## zinc-blende gallium bismuthide, -3% biaxial strain in the (110) plane, other dimensions held
PET-MAD-S 1.6 (machine-learned potential) results
min. optical phonon freq. at Γ (imag. as negative): 200.2 cm^-1

## GaVO4 (Cmmm), at 15 GPa
PBEsol results
cell volume per atom: 9.2 A^3/atom